Computed values

Sb atom inserted into amorphous Ti<sub>35</sub>Al<sub>15</sub>N<sub>50</sub>, relaxed from the largest voids, site-averaged
functional: r²SCAN
remark: this method missed its lab check; a learned potential made the glass; other atoms move most in some hops; single hops understate the barrier to diffusion
barrier of the easiest single hop: 2.60 eV
solution energy at the easiest hop's saddle (against bulk Sb): 4.31 eV

Zn atom inserted into amorphous ZrB<sub>2</sub>, relaxed from the largest voids, site-averaged
functional: PBEsol on r2SCAN geometries
remark: the same calculation in r2SCAN missed its lab check; a learned potential made the glass; single hops understate the barrier to diffusion
barrier of the easiest single hop: 1.93 eV
solution energy at the easiest hop's saddle (against bulk Zn): 2.35 eV

Ga atom inserted into amorphous Ti<sub>35</sub>Al<sub>15</sub>N<sub>50</sub>, relaxed from the largest voids, site-averaged
functional: PBEsol on r2SCAN geometries
remark: the same calculation in r2SCAN missed its lab check; a learned potential made the glass; single hops understate the barrier to diffusion
barrier of the easiest single hop: 1.06 eV
solution energy at the easiest hop's saddle (against bulk Ga): 2.19 eV

Be atom inserted into amorphous NbN, relaxed from the largest voids, site-averaged
functional: r²SCAN
remark: this method missed its lab check; a learned potential made the glass; the glass settled further at some sites; single hops understate the barrier to diffusion
barrier of the easiest single hop: 1.34 eV
solution energy at the easiest hop's saddle (against bulk Be): 1.09 eV